{"compound": "AlPt", "space_group": "P213", "system": "freestanding 1.22 nm (100) film, film of 10 atomic layers, two mixed Al/Pt surfaces cut 0.92 Å above the underlying Al/Pt layer, top surface covered with an ordered hydrogen adlayer of 4.2 atoms nm⁻²", "method": "PBEsol + non-self-consistent spin-orbit coupling on rescaled r2SCAN geometries", "N(E_F) per atom of the conductor [states/(eV atom)]": 0.236}
{"compound": "CH3NCH2 adsorbed on Si-terminated Mo3Si(110) precovered with 11.8 O per nm²", "system": "1.35 nm² cell", "method": "rev-vdW-DF2", "remark": "the surface itself rearranges; the layer rearranges into a higher form than its reference, and a lower one may exist; the layer has a lower arrangement that the search missed", "total net Bader charge summed over the adsorbate atoms [e]": -1.20, "ΔΦ_ads [eV]": -0.47, "harmonic ν_max of the adsorbate [1/cm]": 3052}
{"compound": "ZnEt2 adsorbed on fluorinated α-Al2O3(0001), with 5.1 terminal F and 5.1 bridging F per nm²", "system": "coverage 0.73 per nm², reacted: split into ZnC2H5 (on F) and C2H5 (on Al), 1 Zn-C bond opened", "method": "ωB97M-V//r2SCAN+rVV10", "remark": "not checked against measurements; other products may be lower", "energy change on reactive adsorption of the gas-phase molecule (negative if exothermic) [eV]": -1.49}
{"compound": "PtCl2(CO)2 + CH3CH2OH → Pt(CH3CH2O)Cl(CO)2 + HCl TS (protolysis, gas phase)", "system": "singlet reaction channel", "method": "ωB97X-D3(BJ)", "forming H–Cl bond length [Å]": 2.02, "Mayer bond order of the forming H-Cl bond": 0.18}
{"compound": "the reaction Ti(CH3)2(NH3)Cp2* → Ti(CH3)2Cp2* + NH3* on N/Ti-terminated TiN(100)", "method": "r2SCAN+rVV10//rev-vdW-DF2", "remark": "this method puts whole depositions too far uphill", "ΔE of reaction with adsorbates at infinite separation [eV]": -0.74}
{"compound": "the gas-phase ligand exchange RuOF4 + SiH2Cl2 → RuOClF3 + SiH2ClF", "method": "ωB97M-V//ωB97X-D3(BJ)", "remark": "not checked against measurements", "ΔH_r(T = 298 K) [kJ/mol]": -81.2, "ΔG of reaction at 100 °C and 1 bar [kJ/mol]": -87.0, "ΔG of reaction at 200 °C and 1 bar [kJ/mol]": -88.5, "ΔG of reaction at 300 °C and 1 bar [kJ/mol]": -90.0, "ΔG of reaction at 400 °C and 1 bar [kJ/mol]": -91.5}
{"compound": "initially bare amorphous InGaZnO4 surface at an adsorbed HCl coverage of 7.7 nm⁻²", "system": "removal of one surface atom as H2O(g), 1.16 nm² supercell", "method": "RPBE//r2SCAN+rVV10", "remark": "not checked against measurements; a rebuilt layer, which a real surface needn't reach; an upper bound; one patch of a glass that a learned potential made", "ΔE_removal at the most favorable site found, with any ligands drawn from the surface [eV]": 0.64}
{"compound": "rock-salt MgO", "system": "complex formed by lithium incorporated on the magnesium sublattice and lithium incorporated on the magnesium sublattice, most stable geometry for each charge state", "method": "DD-r2SCAN", "remark": "the pair may not be bound; not checked against measurements", "trap level E_t − E_v (-/2-) [eV]": 2.13, "pressure coefficient of ε(-1/-2) − E_V [meV/GPa]": 8, "pressure coefficient of the (-1/-2) transition level relative to the conduction band, as depth below the CBM [meV/GPa]": 57}
{"compound": "an O vacancy in amorphous In-Zn oxide (In:Zn = 2:1)", "system": "mean over sites", "method": "HSE06 + transition-state theory with r2SCAN prefactors", "remark": "a learned potential made the glass; not checked against measurements", "log10(rate/s⁻¹) at T = 100 °C, vacancy migration by the lowest-barrier single hop, charge +2": 3.9, "log10(rate/s⁻¹) at T = 250 °C, vacancy migration by the lowest-barrier single hop, charge +2": 6.6}
{"compound": "bare Co(0001) surface", "system": "ordered monolayer of the thiol C11H22S (R-SH → RS* + ½ H2, R = undec-10-enyl), Γ = 4.76 molecules nm⁻², 1/cell", "method": "rev-vdW-DF2", "number of gauche torsions along the tails, N_g [per cell]": 0, "average number of bonds to the surface [per molecule]": 3, "bond length ⟨r(S_mol–Co_surf)⟩ [Å]": 2.27}
{"compound": "wurtzite GaN", "system": "complex formed by tin incorporated on the gallium sublattice and lithium incorporated on the gallium sublattice, most stable geometry for each charge state", "method": "HSE", "remark": "not checked against measurements", "relaxation volume ΔV_rel of the -1 charge state, Fermi energy at the valence band edge [Å^3]": 6.7, "V_rel (q = -1, E_F = CBM) [Å^3]": 0.6, "gradient of formation energy against tensile biaxial strain, (001) plane, charge -1, p-type limit (E_F at VBM) [meV/%]": -136, "rate of change of the formation energy with uniaxial-stress tensile strain along [100], q = -1, Fermi energy at the valence band edge, lowest value over orientations [meV/%]": -47, "strain coefficient of the formation energy (tension positive) for uniaxial loading along [100] with free lateral relaxation, most positive over orientations, charge -1, Fermi level at E_V [meV/%]": -45}
{"compound": "α-cristobalite SiO2(101) with 4.9 Q³ silanols/nm²", "system": "C atom (in a molecule with no bond to the surface; bonded to H, 2 C and Ru; one of 5 alike) of intact adsorbed RuCpEt(CO)2, coverage 0.61 × 10¹⁴ cm⁻²", "method": "PBEsol ΔSCF on r2SCAN+rVV10 geometries", "remark": "not checked against measurements", "core-level C 1s binding-energy shift (relative to C bonded to H, 2 C and Ru in gaseous RuCpEt(CO)2) [eV]": -0.03}
{"compound": "amorphous oxide of Ga and Zn in the atomic ratio 2:1", "system": "Ga atom (bonded to 5 O; 3.66 Å from the defect) at interstitial H (charge -1; as H on metal; nearest metals Ga at 1.6 Å, Ga at 2.0 Å, Ga at 2.5 Å, Ga at 3.1 Å and Zn at 3.4 Å)", "method": "HSE06 on r2SCAN geometries", "remark": "such values missed their lab check; a learned potential made the glass; usually not the lowest form at this charge; the sign means little, as η is near 1", "nuclear quadrupole coupling constant C_Q of ⁷¹Ga [MHz]": -18.3}
{"compound": "C", "space_group": "Fd-3m", "system": "Se on C's site, charge -1, spin 1/2, about Cs symmetry, nucleus: C with 4 C at 1.52 to 1.56 Å, 2.54 Å from the atom with the most spin", "method": "PBEsol on HSE06 geometries", "remark": "this charge is never the stable one; probably depends on the cell's size", "carbon-13 contact hyperfine coupling [MHz]": 38.0, "¹³C anisotropic hyperfine parameter b (A∥ = a + 2b) [MHz]": 0.50, "atomic spin population (Voronoi partitioning) [electrons]": 0.013}
{"compound": "gaseous Se(NHMe)(NEtMe)", "system": "name: (ethylmethylamido)(methylamido)selenium", "method": "ωB97X-D3(BJ)", "zero-point energy E_ZP [eV]": 4.530}
{"compound": "AlRh", "space_group": "Pm-3m", "system": "neutral aluminum monovacancy, chemical potentials bounded by the elemental phases or spontaneous vacancy formation, competing compounds not considered", "method": "r²SCAN", "remark": "not checked against measurements", "E_f (Rh-rich) [eV]": 0.00, "E_f (Al-rich) [eV]": 1.78}
{"compound": "amorphous oxide of In and Zn in the atomic ratio 1:3", "system": "Zn atom (bonded to 4 O; 2.59 Å from the defect) at interstitial H (charge +1; as a hydroxyl; nearest metals Zn at 2.4 Å, Zn at 2.4 Å, Zn at 2.6 Å, Zn at 2.6 Å and In at 2.6 Å)", "method": "r²SCAN", "remark": "not checked against measurements; a learned potential made the glass; without the cell's charged background, about 0.2 eV higher per unit of positive charge; with the core hole its sign may differ", "Zn 1s binding energy shift in the initial-state approximation, relative to the Zn mean in the pristine film [eV]": 0.35, "ΔE_B(Zn 1s, initial state) with respect to the same site in the defect-free cell [eV]": -0.03}
{"compound": "the product complex of the gas-phase protolysis PtF5I + HI → PtF4I2 + HF", "system": "triplet", "method": "r2SCAN-D4//ωB97X-D3(BJ)", "remark": "not checked against measurements; strong spin-orbit coupling is left out", "relative enthalpy ΔH at 298 K (isolated reactants taken as zero) [kJ/mol]": -177.7}
{"compound": "anatase TiO2 supercell of 16 formula units with 1 Er substituting for Ti and 1 F for O", "system": "lowest-energy configuration found, zero stress, space group Pm", "method": "r2SCAN+rVV10", "remark": "not checked against measurements", "⟨Ti–X⟩ bond length [Å]": 1.942, "effective co-ordination number of titanium": 5.8, "⟨Er–X⟩ bond length [Å]": 2.172, "effective co-ordination number of erbium": 5.8}
{"compound": "amorphous In-Ga-Zn oxide (In:Ga:Zn = 2:3:1)", "system": "In atom (bonded to 5 O; 3.14 Å from the defect) at an O vacancy (charge 0; the missing O was bonded to 1 In and 2 Ga; nearest metals Ga at 1.6 Å, In at 1.7 Å, Ga at 2.2 Å, Zn at 2.9 Å and In at 3.1 Å)", "method": "HSE06 on r2SCAN geometries", "remark": "such values missed their lab check, which had only other elements; a learned potential made the glass", "¹¹⁵In NMR quadrupolar coupling parameter C_Q [MHz]": 147}
{"compound": "Si dangling-bond site (neighbours: two C, one O) near the SiO2-on-3C-SiC(001) interface", "system": "0.8 Å into the 3C-SiC from interface 1, total charge +1, reaction: Si-H + H on an anion → bare Si + H2", "method": "r²SCAN", "remark": "one path at one site in one model; the same calculation in HSE06 missed its lab check", "energy of the initial state relative to the neutral dangling bond alone, H2 in the gas and a hole at the valence edge of 3C-SiC [eV]": -1.34, "energy of the final state relative to the neutral dangling bond alone, H2 in the gas and a hole at the valence edge of 3C-SiC [eV]": -1.29}
{"compound": "gaseous SnO(OH)2", "system": "name: dihydroxooxotin", "method": "binary-encounter-Bethe (BEB) theory on Hartree-Fock orbitals with an ωB97M-V threshold", "remark": "this method missed its lab check", "peak value of the total electron ionisation cross-section Q_ion [Å²]": 8.22}
{"compound": "β-Si3N4(0001) functionalized with 6.0 NH2 and 6.0 NH per square nanometer", "system": "reaction N-Ti(NH2)(NMe2)2* + NH3 → N-Ti(NH2)2(NMe2)* + HNMe2 (co-reactant's ligand exchange; following N-H* + Ti(NMe2)4 → N-Ti(NMe2)3* + HNMe2 and then N-Ti(NMe2)3* + NH3 → N-Ti(NH2)(NMe2)2* + HNMe2; the grafted Ti is bonded to one NH of the surface), cell area 1.50 nm²", "method": "HSE06-D3(BJ)//r2SCAN+rVV10", "theoretical gap between the highest occupied and lowest unoccupied levels of the unreacted thin slab (surface states included) [eV]": 4.11, "E_HOMO (slab, vs. vacuum, before reaction) [eV]": -4.99, "pre-reaction slab LUMO (vs. vacuum) [eV]": -0.87, "theoretical thin-slab E_g at the TS including surface states [eV]": 3.54, "theoretical thin-slab band gap including surface states after the reaction and removal of any gaseous product [eV]": 3.93, "highest occupied level of the slab relative to the vacuum level after the reaction and removal of any gaseous product [eV]": -4.86}
{"compound": "amorphous GeSe", "system": "reaction Ge-Ge + H2O → Ge-OH + H-Ge of one molecule with one Ge-Ge bond, at one 2.65 Å bond picked for a low transition state, with the attacked Ge bonded to 2 Se and 2 Ge, and the leaving Ge to 2 Se and 2 Ge at angles of 99°, 108° and 140° to the bond", "method": "PBE0-D3(BJ) on r2SCAN+rVV10 geometries", "remark": "barely checked against measurements; a learned potential made the glass; probably about 0.2 eV too low, to judge by coupled cluster on molecules; the highest of 2 saddles", "transition-state energy relative to the gas-phase molecule and pristine glass [eV]": 0.88, "E_act with respect to the molecule's most favorable state next to the bond [eV]": 0.73}